Computed values

formula & symmetry & method & result \\
\hline
CsKIrF$_6$ & P312 & r2SCAN & 5p orbital population per Cs atom (occupied states) 6.0; normalized first moment of the occupied Cs 5p projected density of states about the VBM -7.05 eV; 3p orbital population per K atom (occupied states) 6.0; normalized first moment of the occupied K 3p projected density of states about the VBM -12.22 eV; 5d orbital population per Ir atom (occupied states) 6.4; normalized first moment of the occupied Ir 5d projected density of states about the VBM -3.22 eV \\
BaPtBiSb & Cmcm & r2SCAN+rVV10 & 5p orbital population per Ba atom (occupied states) 6.0; DOS-weighted average of E − E$_F$ over occupied Ba 5p states -13.93 eV; 5d orbital population per Pt atom (occupied states) 9.2; DOS-weighted average of E − E$_F$ over occupied Pt 5d states -3.35 eV; 6s orbital population per Bi atom (occupied states) 1.8; DOS-weighted average of E − E$_F$ over occupied Bi 6s states -11.18 eV \\